Computed values

Q: What does hybrid DFT (HSE06) give for the complex formed by a N vacancy and Ga-site Sn in wurtzite GaN (charge +1, spin 1/2, about C1 symmetry, nucleus: Ga with 4 N at 1.93 to 1.95 Å, 6.51 Å from the atom with the most spin)?
A: The ⁶⁹Ga quadrupole coupling constant is -5.27 MHz, the η is 0.58, the atomic spin population (Voronoi partitioning) is 0.006 electrons, the s contribution to the site's PAW-sphere spin magnetisation is 0.002 electrons, the integrated p spin density inside the atomic PAW sphere is 0.003 electrons and the integrated d spin density inside the atomic PAW sphere is 0.001 electrons.

Q: What does DD-PBE0 on HSE06 geometries give for Ga-site W in beta-Ga2O3 (C2/m) (charge 0, spin 3/2, on the Ga site with 6 O at a mean 2.00 Å, about Cs symmetry, nucleus: Ga with 4 O at 1.82 to 1.86 Å, 3.4 Å from the atom with the most spin, mean of 2 alike)?
A: The ⁶⁹Ga quadrupole coupling constant is 18.9 MHz and the atomic spin population (Voronoi partitioning) is 0.006 electrons.